At the DFT-r2SCAN level, a Ga atom (neighbours O at 1.88, 1.90, 1.95 and 2.01 Å; H at 1.67 Å; nearest metal In at 2.95 Å; 1.67 Å from the defect) at an O vacancy holding two H (charge 0; as two H on metals; the missing O was bonded to 2 In, 1 Ga and 1 Zn; nearest metals Ga at 2.1 Å, In at 2.2 Å, Zn at 2.3 Å, In at 2.5 Å and Zn at 3.2 Å) in amorphous InGaZnO<sub>4</sub> (a-InGaZnO<sub>4</sub>) (remark: such values missed their lab check; a learned potential made the glass; the sign means little, as η is near 1) shows a ⁷¹Ga quadrupolar coupling constant C_Q of 8.3 MHz and a η (EFG) of 0.96.